bare Ru(0001), reaction Ru(EtCp)(dmpd) → C14H19Ru* + H* (by C-H scission; Ru(EtCp)(dmpd) = (2,4-dimethylpentadienyl)(ethylcyclopentadienyl)ruthenium) at a full inhibitor layer of 3-hexyne (bound by hexyne → C6H9* + ½ H2; 3.2 per nm²), 1.57 nm² cell
functional: r²SCAN+rVV10
remark: not checked against measurements
transition-state energy (relative to the separated reactants): 1.52 eV
activation barrier (from the adsorbed state): 2.24 eV
shift of the transition-state energy by the inhibitor (inhibited less uninhibited surface, each at its best site): 3.17 eV

parallel BN bilayer along the Ab Bc → Ab Ca sliding path, under +1% biaxial strain, stacking listed bottom to top, anions in uppercase
functional: rev-vdW-DF2
remark: not checked against measurements; sensitive to the choice of valence shells
interlayer binding energy: 19.84 meV/Å²
sliding barrier: 4.36 meV per unit cell
sliding barrier per area: 0.785 meV/Å²
peak interlayer shear stress: 267 MPa

tetragonal perovskite lead titanium oxide, Si_i
functional: HSE06
remark: a lower state may be missing; the host's gap is unsure; this method missed its lab check
transition level above valence band (+4/+3): 2.24 eV
transition level below conduction band (+4/+3): 0.90 eV

InGaZnO4 in the amorphous phase, O atom (bonded to 2 In, 1 Ga and 1 Zn; 2.42 Å from the defect) at interstitial H (charge +1; as a hydroxyl; nearest metals Zn at 2.3 Å, In at 2.5 Å, Zn at 2.6 Å, Ga at 2.6 Å and Zn at 2.8 Å)
functional: r2SCAN
remark: not checked against measurements; a learned potential made the glass; without the cell's charged background, about 0.2 eV higher per unit of positive charge; with the core hole its sign may differ
initial-state O 1s binding-energy shift (relative to its element's mean in the defect-free film): 0.59 eV
initial-state O 1s binding-energy shift (relative to the same atom without the defect): -0.18 eV